DFT results

At the r2SCAN level, hexagonal Al6O3N4 (space group P63/mmc, No. 194) shows an ε_∞ of 3.78, a minimum optical phonon frequency at q = 0 of 64 cm-1, a maximum phonon frequency ω_max at Γ (with NAC) of 973 cm-1 and a mean polar phonon frequency of 312 cm-1.
At the r2SCAN level, hexagonal MoW3Se8 (space group P-6m2, No. 187) shows an ε_∞ of 12.01.
At the HSE06 level, orthorhombic WBaO3F2 (space group Pmmn, No. 59) shows an ε_∞ of 3.15, a minimum optical phonon frequency at q = 0 of -20 cm-1 and a maximum phonon frequency ω_max at Γ (with NAC) of 1019 cm-1.
At the r2SCANh level, Zn2TeS (space group Pna21) shows an ε_∞ of 6.33, a minimum optical phonon frequency at q = 0 of 54 cm-1 and a maximum phonon frequency ω_max at Γ (with NAC) of 326 cm-1.
According to r2SCAN, tetragonal Si2BAsO8 (space group P-4, No. 81) has an ε_∞ of 2.56, a minimum optical phonon frequency at q = 0 of 65 cm-1 and a maximum phonon frequency ω_max at Γ (with NAC) of 1181 cm-1.
According to r2SCAN, orthorhombic AlScCTe (space group Pna21, No. 33) has an ε_∞ of 10.44, a minimum optical phonon frequency at q = 0 of 67 cm-1, a maximum phonon frequency ω_max at Γ (with NAC) of 836 cm-1 and a mean polar phonon frequency of 133 cm-1.
At the r2SCANh level, monoclinic Nb2TaNaO5F6 (space group C2/c, No. 15) shows an ε_∞ of 2.98, a minimum optical phonon frequency at q = 0 of 28 cm-1 and a maximum phonon frequency ω_max at Γ (with NAC) of 963 cm-1.
At the HSE06 level, tetragonal ScC2O4N2H4F (space group P4/n, No. 85) shows an ε_∞ of 2.31, a minimum optical phonon frequency at q = 0 of 28 cm-1 and a maximum phonon frequency ω_max at Γ (with NAC) of 3654 cm-1.
According to r2SCAN, orthorhombic Ag2LiSbSeS3 (space group Pmn21, No. 31) has an ε_∞ of 6.56, a minimum optical phonon frequency at q = 0 of 27 cm-1 and a maximum phonon frequency ω_max at Γ (with NAC) of 379 cm-1.
According to r2SCAN+U, tetragonal W5V4O25 (space group I-4, No. 82) has an ε_∞ of 5.48, a min. optical phonon freq. of -58 cm-1, a maximum phonon frequency ω_max at Γ (with NAC) of 1068 cm-1, a maximum refractive index n over all polarization directions of 2.34 and a largest principal value of Z*(W) of 11.96 e.
At the r2SCAN level, monoclinic InTl3Sb2Te2Se4 (space group C2/m, No. 12) shows an ε_∞ of 17.20, a min. optical phonon freq. of 32 cm-1, a maximum phonon frequency ω_max at Γ (with NAC) of 191 cm-1, a maximum refractive index n over all polarization directions of 4.21 and a ⟨Z*⟩(In) of 4.69 e.
According to r2SCAN, triclinic Mo5Cu4O17 (space group P-1, No. 2) has an ε_∞ of 8.89, a min. optical phonon freq. of 58 cm-1, a maximum phonon frequency ω_max at Γ (with NAC) of 909 cm-1, a maximum refractive index n over all polarization directions of 3.18 and a largest principal value of Z*(Mo) of 7.47 e.
According to r2SCAN, LiGaTiGeO6 (space group P1) has an ε_∞ of 4.06, a minimum optical phonon frequency at q = 0 of 158 cm-1, a maximum phonon frequency ω_max at Γ (with NAC) of 833 cm-1, an ω_min of the polar optical modes of 158 cm-1 and a zero-frequency birefringence of 1.03.
At the PBEsol+U level, monoclinic Nb3Cr2AlO12 (space group P2/c, No. 13) shows an ε_∞ of 6.12, a minimum optical phonon frequency at q = 0 of 84 cm-1, a maximum phonon frequency ω_max at Γ (with NAC) of 831 cm-1, a zero-frequency birefringence of 1.55 and an ω_min of the polar optical modes of 200 cm-1.
At the HSE06, on the structure from r2SCAN+U level, tetragonal WCrO5 (space group P4/n, No. 85) shows an ε_∞ of 5.78.
At the r2SCANh level, tetragonal Th3GaN5 (space group P4/ncc, No. 130) shows an ε_∞ of 7.58, a minimum optical phonon frequency at q = 0 of 32 cm-1 and a maximum phonon frequency ω_max at Γ (with NAC) of 746 cm-1.
According to r2SCAN, Hf2TiO6 (space group Pbcn) has an ε_∞ of 5.04, a minimum optical phonon frequency at q = 0 of 64 cm-1 and a maximum phonon frequency ω_max at Γ (with NAC) of 821 cm-1.
According to HSE06, on the structure from r2SCAN+U, monoclinic V2TiO6 (space group P21, No. 4) has an ε_∞ of 6.90.
According to r2SCAN, SrHgSiS4 (space group Pnn2) has an ε_∞ of 5.28.
According to r2SCAN, rhombohedral BiRbS2 (space group R-3m, No. 166) has an ε_∞ of 6.84, a minimum optical phonon frequency at q = 0 of 46 cm-1, a maximum phonon frequency ω_max at Γ (with NAC) of 263 cm-1 and a mean polar phonon frequency of 57 cm-1.
According to r2SCAN, hexagonal CaLiPO4 (space group P63, No. 173) has an ε_∞ of 2.67, a minimum optical phonon frequency at q = 0 of 61 cm-1, a maximum phonon frequency ω_max at Γ (with NAC) of 1142 cm-1 and a mean polar phonon frequency of 122 cm-1.
According to r2SCAN, Y2Zr2O7 (space group P-1) has an ε_∞ of 4.27, a minimum optical phonon frequency at q = 0 of 101 cm-1, a maximum phonon frequency ω_max at Γ (with NAC) of 733 cm-1, a mean polar phonon frequency of 242 cm-1 and a lowest principal value of static ε_r of 16.6.
According to r2SCAN, Sr18NiTi6Si2O36 (space group Fmmm) has an ε_∞ of 4.70, a minimum optical phonon frequency at q = 0 of -210 cm-1 and a maximum phonon frequency ω_max at Γ (with NAC) of 846 cm-1.
According to r2SCAN, triclinic Hf15SrO31 (space group P1, No. 1) has an ε_∞ of 4.43, a minimum optical phonon frequency at q = 0 of 66 cm-1, a maximum phonon frequency ω_max at Γ (with NAC) of 805 cm-1 and a mean polar phonon frequency of 211 cm-1.
According to HSEsol, tetragonal AlGaTc2GeSi (space group P4mm, No. 99) has an ε_∞ of 16.95, a minimum optical phonon frequency at q = 0 of 147 cm-1 and a maximum phonon frequency ω_max at Γ (with NAC) of 454 cm-1.
According to HSE06, on the structure from r2SCAN+U, CrVO4 (space group C2/m) has an ε_∞ of 5.60.
According to r2SCANh, orthorhombic GeWO4 (space group Pna21, No. 33) has an ε_∞ of 5.67, a minimum optical phonon frequency at q = 0 of 50 cm-1 and a maximum phonon frequency ω_max at Γ (with NAC) of 1015 cm-1.
At the r2SCAN level, hexagonal AlBO3 (space group P-62c, No. 190) shows an ε_∞ of 2.92, a minimum optical phonon frequency at q = 0 of 151 cm-1 and a maximum phonon frequency ω_max at Γ (with NAC) of 1460 cm-1.
At the HSEsol level, orthorhombic Ge5Si3Se8S8 (space group P222, No. 16) shows an ε_∞ of 3.76, a minimum optical phonon frequency at q = 0 of 30 cm-1 and a maximum phonon frequency ω_max at Γ (with NAC) of 623 cm-1.
Measurements on HfO2 (phase not stated) find an electronic permittivity of 4 (from refractive index squared). At the PBE0 level, tetragonal HfO2 (space group I4/m, No. 87) shows an ε_∞ of 3.08, a minimum optical phonon frequency at q = 0 of 12 cm-1 and a maximum phonon frequency ω_max at Γ (with NAC) of 815 cm-1.
At the HSE06 level, monoclinic Lu4Li3Na3O9 (space group P2/m, No. 10) shows an ε_∞ of 3.20, a minimum optical phonon frequency at q = 0 of 12 cm-1 and a maximum phonon frequency ω_max at Γ (with NAC) of 785 cm-1.
At the r2SCAN level, tetragonal AgBS2 (space group I-42d, No. 122) shows an ε_∞ of 7.04, a minimum optical phonon frequency at q = 0 of 44 cm-1 and a maximum phonon frequency ω_max at Γ (with NAC) of 681 cm-1.